Computed values

Task: estimate the ωB97M-V/SMD//B3LYP-D4 with no outer waters result for [Bi(C5H7O2)(OH)(H2O)2]+ (solvent: water) (roughly square pyramidal, singlet, ligand bound by 2 carbonyl O; ligand, in any protonation state: acetylacetonate).
Answer: lowest Wiberg bond order from Bi to the ligand's carbonyl O 0.40, highest Wiberg bond order from Bi to the ligand's carbonyl O 0.42, WBI(Bi–OH) 0.71, lowest Bi–H2O bond order (Wiberg) 0.19 and highest Wiberg bond index (WBI) between Bi and a coordinated water molecule 0.20